First-principles data

HSE06 on r2SCAN geometries run on amorphous gallium-zinc oxide (5:1 Ga:Zn), Ga atom (bonded to 4 O; 3.71 Å from the defect) at an O vacancy holding one H (charge -1; as H on metal; the missing O was bonded to 3 Ga; nearest metals Ga at 1.5 Å, Ga at 1.5 Å, Ga at 1.8 Å, Ga at 3.3 Å and Ga at 3.5 Å) (remark: such values missed their lab check; a learned potential made the glass; metals trap two of the electrons) finished: ⁷¹Ga quadrupolar coupling constant C_Q = 17.3 MHz